First-principles data

According to ωB97M-V//ωB97X-D3(BJ), gas-phase negative ion formation via e⁻ + CoCl2(AsH3) → CoCl(AsH3)⁻ + Cl (remark: not checked against measurements; a ground state's spin is unsure; spin-contaminated) has a thermodynamic threshold energy at 0 K of 3.06 eV.
According to B2GP-PLYP-D3(BJ)//ωB97X-D3(BJ), the gas-phase dissociative electron attachment e⁻ + Ir(CO)(PMe3) → Ir(PMe3)⁻ + CO (remark: not checked against measurements; includes a large, rough spin-orbit shift; a ground state's spin is unsure) has a thermodynamic threshold energy at 0 K of 2.04 eV.
At the r²SCAN-D4//ωB97X-D3(BJ) level, the gas-phase dissociative electron attachment e⁻ + Mn(CO)5 → Mn(CO)4⁻ + CO (remark: not checked against measurements) shows a thermodynamic threshold energy at 0 K of -0.46 eV.
At the B2GP-PLYP-D3(BJ)//ωB97X-D3(BJ) level, the gas-phase dissociative electron attachment e⁻ + SnMe2(OMe) → SnMe2 + OCH3⁻ (remark: not checked against measurements) shows a thermodynamic threshold energy at 0 K of 0.74 eV.
According to B2GP-PLYP-D3(BJ)//ωB97X-D3(BJ), the gas-phase dissociative ionization e⁻ + ZnMe(NSi2H6) → Zn(NSi2H6) + CH3⁺ + 2 e⁻ (remark: not checked against measurements) has a thermodynamic threshold energy at 0 K of 12.95 eV.
According to ωB97M-V//ωB97X-D3(BJ), the polar dissociation of an isolated IrCl2(OH) molecule to IrCl(OH)⁺ and Cl⁻ by electron impact (remark: not checked against measurements; a ground state's spin is unsure; spin-contaminated) has a thermodynamic threshold energy at 0 K of 8.53 eV.
At the r²SCAN-D4//ωB97X-D3(BJ) level, the gas-phase ion-pair formation e⁻ + AlCl2(Me-amd) → AlCl2⁻ + Me-amd⁺ (rearranged) + e⁻ (Me-amd: N,N'-dimethylacetamidinato) (remark: not checked against measurements) shows a thermodynamic threshold energy at 0 K of 11.22 eV.
According to B2GP-PLYP-D3(BJ)//ωB97X-D3(BJ), the gas-phase dissociative ionization e⁻ + Ti(NMe2)(OH)3 → Ti(OH)3⁺ + NMe2 + 2 e⁻ (remark: not checked against measurements) has a thermodynamic threshold energy at 0 K of 10.43 eV.
According to r²SCAN-D4//ωB97X-D3(BJ), the gas-phase ion-pair process e⁻ + Sn(SiH3)4 → Sn(SiH3)3⁺ + SiH3⁻ + e⁻ (remark: not checked against measurements) has a thermodynamic threshold energy at 0 K of 8.16 eV.
According to PBE0-D3(BJ)//ωB97X-D3(BJ), the gas-phase dissociative electron attachment e⁻ + SeCl(OEt) → Se(OEt)⁻ + Cl (remark: not checked against measurements) has a thermodynamic threshold energy at 0 K of 0.93 eV.
At the B2GP-PLYP-D3(BJ)//ωB97X-D3(BJ) level, the polar dissociation of an isolated SiBr2 molecule to SiBr⁺ and Br⁻ by electron impact (remark: not checked against measurements) shows a thermodynamic threshold energy at 0 K of 7.65 eV.
According to CCSD(T)//ωB97X-D3(BJ), the gas-phase dissociative electron attachment e⁻ + PEt2 → PEt⁻ + C2H5 (remark: not checked against measurements) has a thermodynamic threshold energy at 0 K of 2.02 eV.
According to CCSD(T)//ωB97X-D3(BJ), the gas-phase dissociative ionization e⁻ + Zn(SMe) → Zn + SMe⁺ + 2 e⁻ (remark: not checked against measurements) has a thermodynamic threshold energy at 0 K of 10.17 eV.
According to PBE0-D3(BJ)//ωB97X-D3(BJ), the gas-phase dissociative electron attachment e⁻ + SnMe2F → SnMeF⁻ + CH3 (remark: not checked against measurements) has a thermodynamic threshold energy at 0 K of 0.40 eV.
According to ωB97M-V//ωB97X-D3(BJ), the gas-phase dissociative ionization e⁻ + c-C4H6F2 → C4H5F2 (SMILES FC1(F)[CH]CC1) + H⁺ + 2 e⁻ (parent molecule: 1,1-difluorocyclobutane) has a thermodynamic threshold energy at 0 K of 17.74 eV.
According to ωB97M-V//ωB97X-D3(BJ), the gas-phase DI channel e⁻ + TiCl4(PH3) → 2e⁻ + TiCl3(PH3)⁺ + Cl (remark: not checked against measurements) has a thermodynamic threshold energy at 0 K of 10.76 eV.
At the ωB97M-V//ωB97X-D3(BJ) level, the gas-phase ion-pair formation e⁻ + LiCp → Li⁺ + Cp⁻ + e⁻ (remark: not checked against measurements) shows a thermodynamic threshold energy at 0 K of 7.27 eV.
At the B2GP-PLYP-D3(BJ)//ωB97X-D3(BJ) level, the gas-phase dissociative electron attachment e⁻ + Ta(allyl)Cl4 → Ta(allyl)Cl3⁻ + Cl (remark: not checked against measurements) shows a thermodynamic threshold energy at 0 K of 1.14 eV.
According to PBE0-D3(BJ)//ωB97X-D3(BJ), the gas-phase dissociative ionization e⁻ + Cu(acac)(PH3) → Cu(PH3) + acac⁺ (rearranged) + 2 e⁻ (acac: acetylacetonato) (remark: not checked against measurements) has a thermodynamic threshold energy at 0 K of 12.54 eV.
At the ωB97M-V//ωB97X-D3(BJ) level, the gas-phase dissociative electron attachment e⁻ + 1,3,5-C6H3F3 → C6H3F2 (SMILES Fc1c[c]cc(F)c1) + F⁻ (parent molecule: 1,3,5-trifluorobenzene) (remark: not checked against measurements) shows a thermodynamic threshold energy at 0 K of 2.15 eV.
At the ωB97M-V//ωB97X-D3(BJ) level, the gas-phase ion-pair formation e⁻ + ZnI → Zn⁺ + I⁻ + e⁻ (remark: not checked against measurements) shows a thermodynamic threshold energy at 0 K of 7.49 eV.
At the PBE0-D3(BJ)//ωB97X-D3(BJ) level, the gas-phase dissociative ionization e⁻ + GeCl(NMe2) → Ge(NMe2)⁺ + Cl + 2 e⁻ (remark: not checked against measurements) shows a thermodynamic threshold energy at 0 K of 10.69 eV.
At the B2GP-PLYP-D3(BJ)//ωB97X-D3(BJ) level, the gas-phase DI channel e⁻ + OsO3F2 → 2e⁻ + OsO3F⁺ + F (remark: not checked against measurements) shows a thermodynamic threshold energy at 0 K of 12.43 eV.
At the r²SCAN-D4//ωB97X-D3(BJ) level, the gas-phase dissociative electron attachment e⁻ + SiMeBr3 → SiMeBr2 + Br⁻ (remark: not checked against measurements) shows a thermodynamic threshold energy at 0 K of 0.53 eV.